Calculations on the Co/Si-terminated (110) face of CoSi2 with one gallium atom substituted at a top-layer cobalt site with RPBE on rescaled rev-vdW-DF2 geometries (remark: the same calculation in rev-vdW-DF2 missed its lab check on pure metals) yield an E_sub (Ga from GaH3(g) − 3/2 H2(g), Co to FM bulk Co) of -0.56 eV and an energy change on moving the impurity to this site from an equivalent site 3.8 Å below the surface of -1.72 eV.

Calculations on one silver atom incorporated substitutionally on the silicon sublattice of tetragonal MoSi2 at 4.5 Å below the Mo/Si-terminated (110) surface with BEEF-vdW on rescaled rev-vdW-DF2 geometries (remark: the same calculation in rev-vdW-DF2 missed its lab check on pure metals; run without spin, though it may be magnetic) yield a formation energy of substitutional Ag on the Si site (referenced to the elemental solids) of 3.30 eV.